orthorhombic AgSbSe in Pnma by PET-OMAD-S+D3(BJ) (machine-learned potential) (remark: without LO-TO splitting) -> highest optical phonon frequency at Γ 230 cm-1
tetragonal Zr3RuFe2(101) surface in P4/mmm, thickness t = 12.0 Å by HISS -> calculated energy gap 0.00 eV